Computed values

We ran RPA on RPBE's orbitals, for r2SCAN+rVV10's lowest face on rhombohedral TaHfC2 (#166) and found that its RPA surface energy is 2.06 J m-2.

When B2 AgSc (#221) is calculated with RPA on RPBE's orbitals, for r2SCAN's lowest face, the RPA surface energy is 1.42 J m-2.

When ThCu2Si2 (I4/mmm) is calculated with RPA on RPBE's orbitals, for r2SCAN's lowest face, the RPA surface energy is 1.49 J m-2.

We ran RPA on RPBE's orbitals, for r2SCAN's lowest face on BaNi2Zn (Pmma) and found that its RPA surface energy is 0.43 J m-2.

We ran RPA on RPBE's orbitals, for PBEsol's lowest face on tetragonal HfGeTe (#129) and found that its RPA surface energy is 0.32 J m-2.

We ran RPA on RPBE's orbitals, for r2SCAN+rVV10's lowest face on rock-salt YSb (Fm-3m) and found that its RPA surface energy is 0.72 J m-2.

When ScNi2Ga (Fm-3m) is calculated with RPA on RPBE's orbitals, for r2SCAN's lowest face, the RPA surface energy is 1.68 J m-2.

When TiCdAl2 (P4/mmm) is calculated with RPA on RPBE's orbitals, for r2SCAN's lowest face, the RPA surface energy is 1.34 J m-2.